Simulation summary

We ran PET-OMAD-S (machine-learned potential) on orthorhombic NaSr₂Pb₂B₃N₆ in Fmmm (remark: doubtful: the cell and its end members may not have kept one structure) and found that its mixing energy relative to NaSr₄B₃N₆ and NaPb₄B₃N₆ in the Im-3m structure is -14.02 meV atom⁻¹.